We ran r2SCAN meta-GGA on tetragonal YRh2Zn2(100) surface (P4/mbm) (14.4 Å film) and found that its surface energy σ is 1.8 J/m2. We ran DFT (PBEsol) on the (100) surface of Ti4CrGa3 (I4/mmm) (10.7 Å film) and found that its surface energy σ is 1.9 J/m2. When trigonal BaCoO2(10-10) surface (P3121) (16.4 Å film) is calculated with HSE06 hybrid DFT, the surface energy σ is 0.7 J/m2. We ran r2SCAN meta-GGA on tetragonal ordered TaW0.2Mo0.8(110) surface (P4/mmm) (4.5 Å film) and found that its surface energy σ is 3.0 J/m2. We ran WC on tetragonal CuHfP2(101) surface (P4/nmm) (9.9 Å film) and found that its surface energy σ is 1.6 J/m2. When the (100) surface of PbClI (P4/nmm) (7.1 Å film) is calculated with DFT-LDA (remark: doubtful: it includes the strain energy of another functional's geometry), the surface energy σ is 0.4 J/m2. We ran r2SCAN meta-GGA on rhombohedral Sc3Rh4Zn(10-10) surface (R-3m) (5.1 Å film) and found that its surface energy σ is 2.0 J/m2. We ran DFT (PBEsol) on the (010) surface of ScBi2AlO6 (P21/c) (11.2 Å film) and found that its surface energy σ is 1.0 J/m2.